DFT results

TaSi2 (space group P6222), interstitial Cl, a further low-energy defect structure, host Si shifted out of lattice positions, 5 Si and 2 Ta around the Cl atom, which lies 0.87 Å from the closest ideal Si site by r2SCAN => nearest Cl–Si separation 2.18 angstrom, nearest Cl–Ta separation 2.28 angstrom